First-principles data

When the (11-20) facet of Mg3Ca4 in #148 (d_slab = 14.9 Å) is calculated with DFT (LDA) (remark: doubtful: it includes the strain energy of another functional's geometry), the specific surface energy is 0.67 J m⁻².
We ran DFT-r2SCAN on the (11-20) surface of CoPtNi3 in R3m (7.7 Å film) (remark: doubtful: it includes the strain energy of another functional's geometry) and found that its specific surface energy is 2.11 J m⁻².
We ran DFT-HSE06 on the (101) facet of Zn2RuSc2 in #139 (d_slab = 6.3 Å) (remark: doubtful: it includes the strain energy of another functional's geometry) and found that its specific surface energy is 1.76 J m⁻².
When the (100) facet of PtRh4 in #87 (d_slab = 9.0 Å) is calculated with DFT-HSE06 (remark: doubtful: it includes the strain energy of another functional's geometry), the specific surface energy is 2.57 J m⁻².